DFT results

- 4H-SiC (P63mc), Cl on C's site, 4H polytype, charge 0, Cs symmetry: RPBE at r2SCAN's lattice mean distance from Cl to 2 Si neighbours (for the defect's Cl) 2.276 Å